A (0 1 1) slab of La<sub>3</sub>InTe<sub>2</sub> (Immm) (outermost layer Te, subsurface La and Te) was studied in r2SCAN+rVV10, where its work function φ equals 4.36 eV.
La<sub>Ti</sub> in orthorhombic La<sub>2</sub>TiO<sub>5</sub> (under the most favorable growth conditions for the defect) was studied in r2SCAN with HSE06 band edges, where its ΔE<sub>f</sub>(q = +2) with the Fermi energy at the VBM equals 1.17 eV and its ΔE<sub>f</sub>(q = -1) with the Fermi energy at the VBM equals 3.25 eV.
N on O's site in anorthite (CaAl2Si2O8) (P-1) (site 2i at 0.01 0.07 0.33) was studied in r2SCAN with HSE06 band edges, where its acceptor ionization energy (0/1-) equals 3.32 eV and its (0/1-) CTL below the CBM equals 3.41 eV.
Interstitial Al in GaAl3As4 (P-43m) was studied in r2SCAN with HSE06 band edges (remark: further charges may be stable), where its unpaired-electron count n<sub>unp</sub> at a net charge of +3 equals 0.00, its unpaired-electron count n<sub>unp</sub> at a net charge of +2 equals 1 and its unpaired-electron count n<sub>unp</sub> at a net charge of +1 equals 0.00.
Within HSE06, a (1 0 0) slab of Sr<sub>2</sub>GeF<sub>8</sub> (C2/m) (outermost layer Sr, subsurface 3 F, from the bulk band edges) is found to have an IP of 7.85 eV.
Within r2SCAN+rVV10 with HSE06 band edges, Ga<sub>Al</sub> in BaGaAlTe<sub>4</sub> (P4/nbm) (under the most favorable growth conditions for the defect) is found to have a ΔE<sub>f</sub>(q = 0) with the Fermi energy at the VBM of 0.00 eV.
Within r2SCAN with HSE06 band edges, Li<sub>Cd</sub> in chalcopyrite CdGeP<sub>2</sub> is found to have an acceptor ionization energy (0/1-) of 0.02 eV and a (0/1-) CTL below the CBM of 1.65 eV.
Within r2SCAN with HSE06 band edges, V<sub>Si</sub> in Zn<sub>2</sub>Si<sub>2</sub>As<sub>3</sub>P (C2) is found to have a (2-/3-) CTL above the VBM of 1.29 eV, a (2-/3-) CTL below the CBM of 0.50 eV, a (3-/4-) CTL above the VBM of 1.67 eV and a (3-/4-) CTL below the CBM of 0.12 eV.
Within r2SCAN with HSE06 band edges, K2HfH6 (P-62m) is found to have a p-type pinning level above the valence band edge of 2.09 eV and a depth of the n-type pinning level below E<sub>C</sub> of 0.48 eV.
Within r²SCAN, vacancy-assisted diffusion of substitutional magnesium on yttrium sites in YOF (R-3m) (rhombohedral, 4- charge state) (remark: 1 of the search's elastic bands or relaxations gave no result, which could hide a lower path; The guest and the vacancy have formal charges of one sign, so they may repel, and be kept together only by the definition) is found to have a migration barrier in the (0 0 1) plane of 2.89 eV, an energy of the highest saddle point for an impurity jump of 2.05 eV and an upper bound on the 3D migration barrier of 3.33 eV.
Within r2SCAN+rVV10, Ta<sub>2</sub>PdTe<sub>7</sub> (C2/m) is found to have a vertical distance between the top and bottom atoms of a layer of 6.53 angstrom, a stacking period per layer in the parent crystal of 7.27 angstrom and a shortest interlayer contact of 3.66 angstrom.
H<sub>i</sub> in UO<sub>2</sub>Cl<sub>2</sub> (Pnma) (in equilibrium with the competing phases the host would decompose into) was studied in r2SCAN with HSE06 band edges, where its defect formation energy at mid-gap equals 0.17 eV.
A (2 0 -1) slab of Sr<sub>2</sub>Co(BO<sub>3</sub>)<sub>2</sub> (C2/m) (outermost layer O, subsurface B) was studied in r2SCAN+U, where its γ<sub>surf</sub> equals 1.04 J/m².
A (1 0 1) slab of CuMg<sub>2</sub>V<sub>2</sub>O<sub>8</sub> (P2<sub>1</sub>/c) (outermost layer O (out of CuO<sub>2</sub>), subsurface MgO, half a plane of O, V, O, CuO (out of CuO<sub>2</sub>), O, V, MgO and 2 O, from the bulk band edges) was studied in HSE06, where its electron affinity equals 5.45 eV.
The (102) surface of BaMgBiF (P4/nmm) (ending in MgF over Bi, from the bulk band edges) was studied in r2SCAN+rVV10, where its electron affinity equals 2.38 eV.
F<sub>S</sub> in HfS<sub>3</sub> (Cmcm) (4c site at fractional coordinates (0, 0.72, 0.25), growth optimized for forming this defect) was studied in r2SCAN+rVV10 with HSE06 band edges, where its defect formation energy at mid-gap equals 1.31 eV.
Within r2SCAN+U, a (11-20) slab of Sc<sub>3</sub>MoO<sub>6</sub> (R-3) (outermost layer O, subsurface Sc, from the bulk band edges) is found to have an IP of 4.83 eV.
Within r²SCAN, a (0 0 1) slab of GaV<sub>2</sub>O<sub>5</sub> (P-1) (outermost layer half a plane of O, subsurface 2 O and GaVO<sub>2</sub>) is found to have a tensile surface stress τ averaged over in-plane directions of 0.4 N/m.
Within r²SCAN, a neutral O vacancy in wurtzite ZnO (P63mc) (O-rich) is found to have a formation energy before geometry optimization of 4.50 eV and a change in total magnetic moment of 0.0 μB.
A (1 0 0) slab of K<sub>2</sub>Mg(CO<sub>3</sub>)<sub>2</sub>·4H<sub>2</sub>O (P2<sub>1</sub>/c) (outermost layer H, subsurface O, from the bulk band edges) was studied in r2SCAN+rVV10, where its electron affinity equals 0.37 eV.
Pm<sub>Na</sub> in NaZnP (P4/nmm) was studied in r2SCAN with HSE06 band edges (remark: further charges may be stable; 4f levels left out), where its (2+/1+) CTL above the VBM equals 1.22 eV and its (2+/1+) CTL below the CBM equals 0.55 eV.
Within r2SCAN+rVV10, a (0 0 1) slab of BaLaCuSe<sub>3</sub> (Pnma) (outermost layer Ba, subsurface Se, from the bulk band edges) is found to have an electron affinity of 1.59 eV.
Within HSE06, a (1 1 0) slab of Ba<sub>6</sub>Fe<sub>8</sub>S<sub>15</sub> (I4/m) (outermost layer Ba<sub>2</sub>S, subsurface S, from the bulk band edges) is found to have an IP of 3.31 eV.
Within HSE06, Mg<sub>Hf</sub> in HfZrO<sub>4</sub> (Pc) (chemically ordered alloy) (remark: the host may rearrange around Mg_Hf(+1); a lower state of Mg_Hf(+1) may be missing; the host may rearrange around Mg_Hf(0)) is found to have a (1+/0) CTL above the VBM of 0.79 eV and a donor ionization energy (1+/0) of 4.79 eV.
Within r²SCAN, a (1 0 2) slab of MgGa<sub>2</sub>SiAs<sub>4</sub> (I-42m) (outermost layer MgGa<sub>2</sub>SiAs<sub>4</sub>, subsurface MgGa<sub>2</sub>SiAs<sub>4</sub>) is found to have a γ<sub>surf</sub> of 0.72 J/m².
Within r2SCAN+rVV10, Ni<sub>2</sub>RhSe<sub>6</sub> (C2/m) is found to have a vertical distance between the top and bottom atoms of a layer of 2.74 angstrom, a stacking period per layer in the parent crystal of 4.97 angstrom and a shortest interlayer contact of 3.24 angstrom.
Within HSE06, a F<sub>C</sub>-Ge<sub>Si</sub> pair in 4H-SiC (P6<sub>3</sub>mc) is found to have a (3+/1+) CTL above the VBM of 0.92 eV, a (3+/1+) CTL below the CBM of 2.22 eV, a (1+/0) CTL above the VBM of 2.87 eV, a donor ionization energy (1+/0) of 0.27 eV, an acceptor ionization energy (0/1-) of 2.99 eV and a (0/1-) CTL below the CBM of 0.15 eV.
Within r2SCAN+rVV10, Cd4Te3Se (Pmm2) is found to have a calculated E<sub>g</sub>^dir of 0.98 eV and a calculated fundamental gap including spin–orbit effects of 0.77 eV.
Se<sub>Ga</sub> in BaGa<sub>2</sub>Se<sub>4</sub> (Cccm) (under the most favorable growth conditions for the defect) was studied in r2SCAN+rVV10 with HSE06 band edges, where its ΔE<sub>f</sub>(q = +3) with the Fermi energy at the VBM equals 0.71 eV, its ΔE<sub>f</sub>(q = +2) with the Fermi energy at the VBM equals 0.64 eV, its ΔE<sub>f</sub>(q = +1) with the Fermi energy at the VBM equals 0.53 eV, its ΔE<sub>f</sub>(q = 0) with the Fermi energy at the VBM equals 1.58 eV, its ΔE<sub>f</sub>(q = -1) with the Fermi energy at the VBM equals 3.07 eV and its ΔE<sub>f</sub>(q = -2) with the Fermi energy at the VBM equals 5.25 eV.
PtSnS4 (C2/m) was studied in HSE06, where its calculated electronic band gap of a single layer equals 2.13 eV.
The (100) surface of V3Te (Pm-3n) (ending in half a plane of V over V2Te) was studied in r²SCAN, where its work function φ equals 3.73 eV.
V<sub>P</sub> in chalcopyrite MgGeP<sub>2</sub> was studied in r2SCAN with HSE06 band edges (remark: further charges may be stable), where its zero-phonon line for hole capture in charge state -1 equals 1.09 eV, its relaxation energy E<sub>rel</sub> (hole capture, initial charge -1) equals 0.24 eV, its ⟨ħω⟩ (h⁺ capture, initial q = -1) equals 25 meV, its lower limit of the Huang-Rhys parameter for hole capture at q = -1 equals 9.6, its ΔE<sub>b</sub> (classical, nonradiative hole capture, q = -1) equals 0.77 eV and its PL band maximum ħω_max for radiative capture of a VBM hole in charge state -1 equals 0.86 eV.